* Ag10Au2In3Ga [Pmmm, orthorhombic]: MACE-MPA-0 (machine-learned potential) formation energy -0.06 eV atom⁻¹
* LaGd5IrSe2 [Amm2]: PBEsol formation energy -0.96 eV atom⁻¹
* C7H5Br2NO2 [P-1, triclinic]: HSE06+D3(BJ) calculated band gap 3.68 eV
* Si2C3 [Imm2, orthorhombic], pressure: 2 GPa: SCAN DOS near E_F (about ±0.2 eV) 0.130 states/eV per atom
* AuCu3-type YTl3: r²SCAN DOS near E_F (about ±0.4 eV) 0.501 states/eV per atom, frequency of the highest optical mode at Γ in the computed cell 133.5 cm^-1
* Zr2ZnAl [Pmmm, orthorhombic]: LDA volume per atom 17.8 Å3/atom
* KGaGeO4 [I-4, tetragonal], [110] axis strained by -3%, remaining dimensions unchanged: PBEsol E_strained − E_unstrained 4.594 meV per atom, applied uniaxial stress (σ > 0 for tension) -2.742 GPa
* CrPt5 [P4/mmm, tetragonal], biaxially strained by -1% in the (001) plane: PBEsol volume per atom 14.2 Å3/atom